Zr2CuH2 (space group No. 139) by r2SCAN => cell volume per atom 12.5 Å3/atom
InAlO3 (space group No. 160) by LAK => electron effective mass 0.29 m₀
In5AlP6 (space group No. 115) by GFN1-xTB (tight binding) => cell volume per atom 25.6 Å3/atom
Nb2WRuC4 (space group No. 156) by PBEsol (remark: without LO-TO splitting) => highest phonon wavenumber at q = 0 (without LO–TO splitting) 728 cm-1
BeCuAgGeS4 (space group No. 82) by PBEsol => cell volume per atom 18.0 Å3/atom
Al3GaTe4 (space group No. 221) by LDA (remark: doubtful) => energy of mixing ΔE_mix (reference states: GaTe and AlTe, both in space group Fm-3m) -6.949 meV/atom
SrAl2O4 (space group C2) by r2SCAN => average high-frequency dielectric constant 2.752, directionally averaged long-wavelength refractive index 1.659 [measured: SrAl2O4 (P21): refractive index = 1.663 (at 589 nm, greatest principal value)]
Ta2AgBr12 (space group No. 2) by HSE06+D3(BJ) => density of states N(E) averaged over approximately E_F ± 0.4 eV 0.198 states/eV per atom
BaAl2Po4 (space group I422) by PET-MAD-S 1.6 (machine-learned potential) => cell volume per atom 38.7 Å3/atom
RbPbBr3 (space group No. 62) by r2SCAN => cell volume per atom 36.1 Å3/atom
Al4PAs2Sb (space group No. 82) by SevenNet-0+D3(BJ) (machine-learned potential) => formation enthalpy -0.37 eV/atom
BeCdGeS3O (space group No. 1), -2% biaxial strain in the (010) plane by PBEsol (remark: without LO-TO splitting) => highest phonon wavenumber at q = 0 (without LO–TO splitting) 814 cm-1
CsRb2AsF6 (space group No. 146) by SevenNet-0 (machine-learned potential) => formation enthalpy -2.52 eV/atom
Pb3Sn2Se4Te (space group R3m), +6.75% shear strain between [0001] and [1-100] by HISS (remark: doubtful: the cells may differ in a second way, such as a distortion that only some of them made, so their differences needn't come from the stated change) => E_strained − E_unstrained 11.86 meV/atom, σ_shear 2.384 GPa
Cd2Zn3Te5 (space group I-4m2) by BLYP => electron effective mass 0.07 m₀
Be5Cu (space group F-43m) by r2SCAN => resistivity ρ at 300 K 7.0 μΩ cm